Calculated properties

compound  symmetry  theory  result
AuZnGe  F-43m, cubic  AM05  density of electronic states g(E) within roughly 0.2 eV on either side of the Fermi level 0.285 states/eV per atom; mean carrier speed at the Fermi energy 10.66 10⁵ m/s; G_Hill 15.39 GPa; E_VRH 43.88 GPa; elastic constant C11 109.6 GPa; elastic constant C12 93.20 GPa
LaPdMgGa2  F222, orthorhombic  hybrid DFT (HSE06)  density of electronic states g(E) within roughly 0.2 eV on either side of the Fermi level 0.664 states/eV per atom